formula  symmetry  system  method  density of electronic states g(E) within roughly 0.4 eV on either side of the Fermi level [states/eV per atom]
tetragonal intermetallic V$_{8}$W  I4/mmm  Cr-for-vanadium substitution (14-fold site), 1 out of 24  r²SCAN  1.371
CaFeCoC2  I-4m2  Sr substituting for Ca, 1 in 5  r²SCAN  0.407
FeB-type ZrSi  -  -  MS-PBEl  0.300
Co3Si  P63/mmc  In substituting for Co, 1 in 18  vdW-DF3-opt2  1.266